insertion SiF2 + H3Si–PH2 → H3Si–SiF2–PH2
functional: HSE06 (PySCF)
precursor complex binding energy: 21.28 kJ mol⁻¹
insertion barrier relative to separated reactants: 66.15 kJ mol⁻¹
reaction energy E_rxn: -133.63 kJ mol⁻¹

insertion AlH + H3Ge–OH → H3Ge–AlH–OH
functional: CCSD(T) at the basis limit
precursor complex binding energy: 57.09 kJ mol⁻¹
insertion barrier relative to separated reactants: -27.01 kJ mol⁻¹
reaction energy E_rxn: -261.15 kJ mol⁻¹

the insertion of SiCl2 into ClH2Si-Cl
functional: CCSD(T) at the basis limit
precursor complex binding energy: 12.39 kJ mol⁻¹
insertion barrier relative to separated reactants: 43.47 kJ mol⁻¹
reaction energy E_rxn: -136.18 kJ mol⁻¹

the insertion of SiF2 into H3Si-Cl
functional: OrbMol (a learned potential, on PBE0 structures)
precursor complex binding energy: 12.16 kJ mol⁻¹
insertion barrier relative to separated reactants: 65.75 kJ mol⁻¹
reaction energy E_rxn: -125.19 kJ mol⁻¹

insertion AlBr + H3Sn–PH2 → H3Sn–AlBr–PH2
functional: CCSD(T) (PySCF, jul-cc-pV(D+d)Z)
precursor complex binding energy: 12.06 kJ mol⁻¹
insertion barrier relative to separated reactants: 76.16 kJ mol⁻¹
reaction energy E_rxn: -94.61 kJ mol⁻¹

insertion AlCl + H3Si–NH2 → H3Si–AlCl–NH2
functional: r2SCAN (Psi4)
precursor complex binding energy: 36.21 kJ mol⁻¹
insertion barrier relative to separated reactants: 36.52 kJ mol⁻¹
reaction energy E_rxn: -138.56 kJ mol⁻¹

insertion SiHCl + H3Ge–OH → H3Ge–SiHCl–OH
functional: CCSD(T) at the basis limit
precursor complex binding energy: 77.27 kJ mol⁻¹
insertion barrier relative to separated reactants: -46.21 kJ mol⁻¹
reaction energy E_rxn: -282.41 kJ mol⁻¹

the insertion of SiCl2 into H3Si-OH
functional: OrbMol (a learned potential, on PBE0 structures)
precursor complex binding energy: 48.20 kJ mol⁻¹
insertion barrier relative to separated reactants: 21.85 kJ mol⁻¹
reaction energy E_rxn: -153.59 kJ mol⁻¹

insertion AlCl + H3CH2Si–NHSiH3 → H3CH2Si–AlCl–NHSiH3
functional: CCSD(T) at the basis limit
precursor complex binding energy: 23.79 kJ mol⁻¹
insertion barrier relative to separated reactants: 73.55 kJ mol⁻¹
reaction energy E_rxn: -107.94 kJ mol⁻¹

insertion AlCl + H3Si–OSiH3 → H3Si–AlCl–OSiH3
functional: CCSD(T) at the basis limit
precursor complex binding energy: 13.92 kJ mol⁻¹
insertion barrier relative to separated reactants: 48.98 kJ mol⁻¹
reaction energy E_rxn: -125.07 kJ mol⁻¹

insertion SnCl(PH2) + H3Sn–NH2 → H3Sn–SnCl(PH2)–NH2
functional: ωB97M-V (Psi4, def2-TZVPD)
precursor complex binding energy: 104.40 kJ mol⁻¹
insertion barrier relative to separated reactants: -2.82 kJ mol⁻¹
reaction energy E_rxn: -87.78 kJ mol⁻¹

insertion CCl(OH) + H3Ge–PH2 → H3Ge–CCl(OH)–PH2
functional: OrbMol (a learned potential, on PBE0 structures)
precursor complex binding energy: 27.65 kJ mol⁻¹
insertion barrier relative to separated reactants: 74.17 kJ mol⁻¹
reaction energy E_rxn: -168.47 kJ mol⁻¹